MgZnO₂(1 2 0) surface [Pna2₁, no. 33] by r2SCAN => ionization potential (IP) 5.7 eV
manganese metagermanate ilmenite(0001) surface by r²SCAN+rVV10 => ionization potential (IP) 4.1 eV
alpha-cesium orthomolybdate(0 0 1) surface [Pnma, no. 62] by r²SCAN+rVV10 => ionization potential (IP) 5.7 eV
CrVMoO₇(0 1 0) surface [P-1, no. 2] by r²SCAN+U => ionization potential (IP) 6.9 eV